DFT results

WC run on Ag2S (Fm-3m) (remark: doubtful: it includes the strain energy of another functional's geometry) finished: total-energy difference E − E_Cmcm = 58.02 meV/atom
SevenNet-0 (machine-learned potential) run on TiNbInC (P63mc) finished: lowest ω_opt(Γ) (< 0 if imaginary) = 51.35 cm⁻¹
GGA-PBEsol run on Ca2Fe2OS2F2 (I4/mmm), on the lattice of Sr2Fe2OS2F2 finished: avg. NN distance r_NN = 2.284 angstrom, Ca-site bond length averaged over the 4 nearest neighbours = 2.372 angstrom
r²SCAN run on Mg3ZrSn2O9 (P-3m1) finished: average volume per atom = 13.4 Å³ per atom
GGA-PBEsol run on In4TeSeS2 (Pm), -1.5% biaxial strain in the (001) plane finished: strain energy E_s = 2.126 meV/atom, average in-plane normal stress (+ tensile, − compressive) = -0.870 GPa
r²SCAN run on Ga5AsSb4 (P4/mmm) finished: unit-cell parameter a = 3.742 angstrom, c = 15.91 angstrom, volumetric mass density = 6.789 g/cc, avg. NN distance r_NN = 2.986 angstrom
r2SCAN+D3(BJ) run on Mo4Se5S3 (Cm), +0.5% uniaxial strain along [010] (remark: doubtful) finished: electron effective mass = 0.71 m0
AM05 run on Ba2LaNbO6 (C2/m) finished: computed minimum direct band gap = 3.154 eV
r²SCAN run on Mn3RhN (Pm-3m), at 6 GPa finished: electronic density of states near the Fermi level (within about 0.2 eV) = 1.245 states/eV per atom
r²SCAN run on LaTiAsO6 (P312) finished: computed energy gap = 3.03 eV
GGA-PBEsol run on NaH (Fm-3m) finished: mean clamped-ion dielectric constant = 3.245, orientationally averaged refractive index in the long-wavelength limit = 1.801, birefringence Δn (n_e − n_o) = 0.000 [experiment: refractive index = 1.47 (B1, at 589 nm)]
PET-OMAD-S (machine-learned potential) run on SrGa2 (P6/mmm), +1.6% uniaxial strain along [1-100], other dimensions held finished: lowest ω_opt(Γ) (< 0 if imaginary) = 79.00 cm⁻¹